Calculated properties

With DFT-PBEsol, we obtain for In₃AlSbAs₃ in Pmm2 (under an applied pressure of 2 GPa) (remark: without LO-TO splitting) a top optical phonon of 340 cm-1.

With PET-OMat-S (machine-learned potential), we obtain for GeHf₂SiSb₂ in P4̄m2 (remark: without LO-TO splitting) a top optical phonon of 252 cm-1.

With DFT (r2SCAN), we obtain for Ga₂NAs in P4̄m2 (remark: without LO-TO splitting) a top optical phonon of 519 cm-1.

With PET-OMat-S (machine-learned potential), we obtain for Cd₂Zn₅STe₆ in R3m (remark: without LO-TO splitting) a top optical phonon of 288 cm-1.

With DFT (r2SCAN), we obtain for CaInSe₂ in P4/mmm (remark: without LO-TO splitting) a top optical phonon of 198 cm-1.

With DFT-PBEsol, we obtain for KSbSe₂ in R3̄m (remark: without LO-TO splitting) a top optical phonon of 182 cm-1.

Calculations on VPd2Al in Fm-3m (on the lattice of VNi2Al) with SevenNet-0 (machine-learned potential) (remark: without LO-TO splitting) yield a top optical phonon of 351 cm-1.

Calculations on PdAu₂Sn₄ in R3̄m with DFT-PBEsol (remark: without LO-TO splitting) yield a top optical phonon of 181 cm-1.

With DFT (r2SCAN), we obtain for BeCd2Te3 in P3m1 (remark: without LO-TO splitting) a top optical phonon of 472 cm-1.

With DFT-PBEsol, we obtain for TiRhNi₂ in I4/mmm (remark: without LO-TO splitting) a top optical phonon of 259 cm-1.

With hybrid DFT (HSE06), we obtain for Ca₂RuIrGaSi in Pmm2 (+6.75% shear, axes [010] and [100]) (remark: without LO-TO splitting) a top optical phonon of 371 cm-1.

Calculations on Ge2BiGaSe5 in Cm with DFT-PBEsol (remark: without LO-TO splitting) yield a top optical phonon of 249 cm-1.